{"formula": "ScNiGa2", "sg": "Cmcm, #63", "xc": "SevenNet-l3i5 (machine-learned potential)", "enthalpy of formation [eV per atom]": -0.65}
{"formula": "Y5ScGa2O2", "sg": "Amm2, #38", "xc": "r2SCAN", "enthalpy of formation [eV per atom]": -1.60}
{"formula": "Ti4Mo2CoNi", "sg": "I4/mmm, #139", "xc": "rev-vdW-DF2", "enthalpy of formation [eV per atom]": -0.28}
{"formula": "HfTiGe4", "sg": "C2/m, #12", "xc": "HSE06", "remark": "doubtful: it includes the strain energy of another functional's geometry", "enthalpy of formation [eV per atom]": -0.25}
{"formula": "BaIr2Sn2", "sg": "P4/nmm", "xc": "PET-MAD-S 1.6 (machine-learned potential)", "enthalpy of formation [eV per atom]": -0.48}
{"formula": "NbRu2RhAl2", "sg": "P4mm, #99", "xc": "r2SCAN", "enthalpy of formation [eV per atom]": -0.73}
{"formula": "Sc4CSe3", "sg": "Cmmm, #65", "xc": "HSE06", "enthalpy of formation [eV per atom]": -1.59}
{"formula": "BaCuAs", "sg": "I4_1md, #109", "xc": "MACE-MPA-0 (machine-learned potential)", "enthalpy of formation [eV per atom]": -0.73}
{"formula": "AlIn7", "sg": "P-6m2", "xc": "PBEsol", "enthalpy of formation [eV per atom]": 0.07}
{"formula": "Ga3AlP3As", "sg": "Pmm2, #25", "xc": "SCAN+rVV10", "remark": "doubtful: it includes the strain energy of another functional's geometry", "enthalpy of formation [eV per atom]": -0.48}
{"formula": "Pd4CuNiIn6", "sg": "I4/mmm", "xc": "r2SCAN", "enthalpy of formation [eV per atom]": -0.39}
{"formula": "rock-salt lead polonide", "xc": "HSE06", "remark": "doubtful: it includes the strain energy of another functional's geometry", "enthalpy of formation [eV per atom]": -0.35}